Computed values

crystal & space group & case & method & remark & maximum zone-center phonon frequency (no LO-TO splitting) [cm-1] \\
\hline
YHf2N3 & I4/mmm & - & optB88-vdW & without LO-TO splitting & 509 \\
MnP-type PtSi & - & uniaxially strained by +2% along [001] & MACE-MPA-0 (machine-learned potential) & without LO-TO splitting & 364 \\